Crystal & Symmetry & System & measured & Theory & Calculated band-gap energy [eV] \\
\hline
CaScZn$_{4}$ & F$\bar{4}$3m & - & - & DFT-HSE06 & 0.00 \\
In$_{4}$Ga$_{3}$N$_{7}$ & R3m & - & - & DFT-r2SCAN & 0.34 \\
magnesium oxide & P6$_{3}$mc & with the lattice vectors of ZnO & unstrained MgO (Fm-3m): band gap = 7.7 eV (direct, optical) & DFT-HSE06 & 5.31 \\
Al$_{2}$Pt & I4/mcm & with the lattice vectors of Al$_{2}$Cu & unstrained Al2Pt (Fm-3m): band gap = 0 eV (a metal, no gap) & HISS & 0.00 \\
Sr2Hf3O8 & C2/m & at 4.5 GPa & - & HISS+SOC & 6.80 \\
Al$_{2}$AsBi & I$\bar{4}$2d & - & - & LC-ωPBE & 5.50 \\
In$_{3}$AlAs$_{2}$P$_{2}$ & P3m1 & - & - & DFT-PBEsol & 0.51 \\
Ba$_{2}$CdB$_{2}$O$_{6}$ & C2/m & - & - & AM05 & 3.30 \\
Ca$_{2}$Ag$_{2}$SeTeF$_{2}$ & P4mm & - & - & DFT-HSE06 & 1.67 \\
GeSi$_{5}$ & Imm2 & +2% uniaxial deformation along [001] & - & GFN1-xTB (tight binding) & 0.36 \\
Y$_{3}$Sc$_{2}$InN$_{6}$ & C2/m & +1.2% uniaxial deformation along [010] & - & TPSSh & 1.34 \\
Mg$_{2}$SrWO$_{6}$ & C2/m & - & - & DD-RSH-CAM+SOC & 6.01 \\